DFT results

1. adsorbate-free α-quartz SiO2(0001) closed by ≡Si-O-Si≡ bridges, gain peak (mostly the antisymmetric deformation of CH3 bonded to N; the lower in wavenumber of 2 such) in the infrared difference spectrum (after less before, reacting groups only, field normal to the surface, 20 cm-1 line width) of the step SiMe3(NMe2) → SiMe3* + NMe2*, simulation cell of 1.4 nm²: r2SCAN+rVV10 (remark: such values missed their lab check in r2SCAN+rVV10; the product may have lower forms) harmonic frequency 1495 1/cm
2. Si3N4 on polar-face Al0.25Ga0.75N, N atom (bonded to 1 Si at 1.78 Å, 1 Al at 1.92 Å and 2 Ga at 1.99 to 2.07 Å; 0.0 Å from the defect's centre; 0.6 Å into the Al0.25Ga0.75N from the interface at the N face (000-1) of Al0.25Ga0.75N) at an N dangling bond (backed by two Ga and one Al) (charge +1; 0.6 Å into the Al0.25Ga0.75N from the interface at the N face (000-1) of Al0.25Ga0.75N) in a stack: PBEsol ΔSCF on HSE06 geometries (remark: atoms' shifts narrowly missed their lab check; one small model of the interface; the defect has rebonded away from its first site) N 1s XPS peak shift towards higher binding energy from the mean peak position inside defect-free Al0.25Ga0.75N 0.96 eV, initial-state part of ΔEB(N 1s) w.r.t. the mean EB of interior sites in Al0.25Ga0.75N with the defect absent 0.84 eV, final-state shift ΔE_fin(N 1s) relative to the defect-free Al0.25Ga0.75N interior mean 0.12 eV
3. RhSi in Pnma, Ta on Rh's site: r2SCAN meta-GGA q_Bader(Ta) 1.25 e, atomic magnetic moment of tantalum 0 μB, Ω_rel 6.8 Å3, shortest tantalum-silicon distance 2.54 angstrom, shortest tantalum-rhodium distance 2.69 angstrom
4. Al in place of Hf at the 180° domain wall on (010) in polar orthorhombic (Pca21) HfO2, with the tetragonal pattern kept and the polar layers in register, at -1% biaxial strain across the polar axis, charge -1, defect at (0, 0, 0) of the non-polar parent's cell, one defect per 53 Å² of wall: LDA on r2SCAN+rVV10 geometries (remark: not checked against measurements; the wall slides freely from some places; the wall is held partway through a step, so it depends on the defects' spacing; uncorrected for its images' field, which can attract the wall) E_bind (defect–wall, positive when attractive) 0.311 eV
5. H-terminated Ge(100)-(2×1) (one H per dimer atom), C atom (in C4H10AlO; bonded to 3 H and C; one of 2 alike) of the adsorbed product of the step Ge-H* + AlMe2(OiPr) → Ge-AlMe(OiPr)* + CH4, 0.78 nm⁻² coverage: HSE06 ΔSCF on r2SCAN+rVV10 geometries (remark: not checked against measurements; the product may have lower forms) chemical shift of the C 1s binding energy against C with 3 H and one C as neighbours in the free AlMe2(OiPr) molecule -0.99 eV
6. amorphous In-Zn-O with In:Zn = 1:2, O atom (bonded to 2 In and 1 Zn; to 2 In and 2 Zn without the defect; 3.86 Å from the defect) at an O vacancy (charge +2; the missing O was bonded to 2 In and 1 Zn; nearest metals In at 2.1 Å, Zn at 2.2 Å, In at 2.3 Å, Zn at 2.6 Å and Zn at 3.2 Å): r2SCAN meta-GGA (remark: such values missed their lab check; a learned potential made the glass) oxygen-17 quadrupolar coupling C_Q 4.24 MHz, quadrupolar asymmetry 0.26
7. near-interfacial O_i defect in an a-SiO2/a-InGaZnO4 stack, 1.8 Å from interface 1 in a-SiO2, bonded to 2 Si for q = +2 and to 2 Si for q = -2: TASK (remark: one site in one model; includes a wider rearrangement of the stack; the defect moves or rebonds away from this site; not converged with the cell's size; an unsure charge correction; its depth differs with its charge; the same calculation in HSE06 missed its lab check) effective correlation energy U_eff at charge state +1 -0.25 eV
8. HfSiO4 in I4_1/amd, Pb-for-Hf substitution: r2SCAN meta-GGA number of singly occupied orbitals in the 0 charge state 0.0, number of singly occupied orbitals in the -1 charge state 1, number of singly occupied orbitals in the -2 charge state 0.0, m_loc(Pb), q = -1, PAW-sphere projection 0.39 μB
9. non-crystalline In–Ga–Zn oxide with [In]:[Ga]:[Zn] = 10:1:1, In atom (bonded to 6 O; 2.29 Å from the defect) at an O vacancy (charge +2; the missing O was bonded to 4 In; nearest metals In at 2.0 Å, In at 2.2 Å, In at 2.3 Å, In at 2.3 Å and Ga at 3.4 Å): LAK on r2SCAN geometries (remark: such values missed their lab check, which had only other elements; a learned potential made the glass) ¹¹⁵In quadrupolar coupling constant C_Q -132 MHz
10. hydroxylated rutile SnO2(110), with 4.7 terminal OH and 4.7 bridging OH per nm², ordered monolayer of the silanetriol C18H40O3Si (O-H* + R-Si(OH)3 → O-Si(OH)2R* + H2O, R = octadecyl), coverage 3.11 molecules nm⁻², 2 per surface cell: r2SCAN+rVV10 on rev-vdW-DF2 geometries (remark: not checked against measurements; sensitive to the slab's thickness; the silanes aren't cross-linked) monolayer formation energy per molecule from the uncoated substrate and the vapor (negative values favorable) -1.97 eV
11. c-Si, Ga on a lattice site adjacent to S on a lattice site, charge 0, spin 1/2, about C3v symmetry, nucleus: Ga with 3 Si at 2.38 Å and 1 S at 2.59 Å, part of the defect, 4.0 Å from the atom with the most spin: HSE06 hybrid DFT (remark: probably depends on the cell's size; the isotropic part lacks core polarization) gallium-69 contact hyperfine constant 6.97 MHz, dipolar hyperfine coupling T(⁶⁹Ga) (A∥ = A_iso + 2T) 5.15 MHz
12. In2O3(111) (bixbyite, Ia-3, fluorinated surface, 3.4 F/nm²), ligand transfer F* + Al(CH3)3 → CH3* + AlF(CH3)2, which hands CH3 to a top In atom (originally bonded to 3 O and 3 F; already with 2 CH3 in place of as many F; already 2.7 Å from its original site), cell area 1.78 nm²: r2SCAN+rVV10 (remark: the reagent may bind far more strongly at the surface's O) ZPE correction to the activation energy from the adsorbed state -0.01 eV, zero-point energy correction to the pre-reaction adsorption energy 0.01 eV
13. wurtzite AlN, Ge-for-Al substitution adjacent to a native N interstitial, charge 0, Cs symmetry, atom: the defect's N, with 1 N, 1 Ge and 3 Al as neighbours: r2SCAN meta-GGA highest single-atom vibrational wavenumber with all other atoms frozen 972 1/cm, second-highest vibrational wavenumber from the single-atom partial Hessian (all other atoms frozen) 687 1/cm, lowest principal Einstein frequency of the atom with the rest of the lattice held fixed 310 1/cm
14. hydroxylated α-Al2O3(0001) (15.3 bridging OH/nm²), C atom (in a molecule with no bond to the surface; bonded to 2 H and 2 C) of intact adsorbed EtCOOH, 0.73 nm⁻² coverage: r2SCAN on r2SCAN+rVV10 geometries Bader charge on C in the ground state 0.03 e, Bader charge on C in the core-hole state, including the charge of the hole -1.07 e, extra electrons in the adsorbate's Bader volumes with the core hole relative to the ground state (overestimate of charge transfer) 0.07
15. amorphous Ga-Zn-O with Ga:Zn = 1:2, O atom (neighbours Zn at 1.89 Å (which has 4 O), Zn at 1.98 Å (4 O), Zn at 2.04 Å (3 O), Zn at 2.14 Å (4 O); 2.98 Å from the defect) at interstitial H (charge -1; as H on metal; nearest metals Zn at 1.6 Å, Zn at 1.8 Å, Ga at 3.2 Å, Ga at 3.4 Å and Zn at 3.5 Å): r2SCAN ΔSCF (remark: not checked against measurements; a learned potential made the glass; usually not the lowest form at this charge; includes a lasting rearrangement of the glass; without the cell's charged background, about 0.2 eV higher per unit of positive charge) core-electron binding energy shift ΔCEBE of O 1s from the O mean in the defect-free film -0.33 eV
16. Si2CN4 in Aea2, Sc on C's site: DD-RSH-CAM (remark: this charge state isn't settled) nearest-neighbour Sc–N distance, charge state -5 1.90 angstrom, Sc displacement from the ideal lattice site, charge state -5 1.51 angstrom